Simulation summary

According to r2SCAN+D3(BJ)-ATM, Ta10MoW in C2/m, No. 12 (+0.75% isotropic strain within the (001) plane) has a calculated energy band gap of 0.00 eV.
At the r2SCAN+SOC level, TiTe3 in P4/mmm shows a calculated energy band gap of 0.00 eV.
According to SCAN, ScAlN2 in P4/mmm, No. 123 has a calculated energy band gap of 1.12 eV.
At the MN12-L level, Hf3Se2S3Te in P1, No. 1 shows a calculated energy band gap of 0.88 eV.